{"formula": "first transition state of Sn-O bond breaking in the wet etching of SnO2 by aqueous HF2⁻ (cluster model Sn(OH)3-OSn(OH)3)", "case": "4 further explicit waters, etchant at 1 mol/L, a path on which the metal first binds the new group; at this point: Sn-F forms and H transfer", "xc": "B3LYP-D4/C-PCM", "Sn-O distance (bond to the leaving group) [Å]": 2.161, "magnitude of the imaginary frequency [cm-1]": 44, "Sn-F distance (forming bond) [Å]": 3.244, "angle between the forming bond and the bond to the leaving group [degrees]": 91}
{"formula": "second intermediate in the aqueous cleavage of the Sn-O bond of Sn(OH)3-OSn(OH)2CH3 (a cluster model of a tin-oxo resist) by HF2⁻", "case": "3 further explicit waters, etchant at 1 mol/L, a path on which the metal first binds the new group; at this point: with the bond whole and a new group other than water on the metal", "xc": "B3LYP-D4/C-PCM", "Sn-O distance (bond to the leaving group) [Å]": 2.187}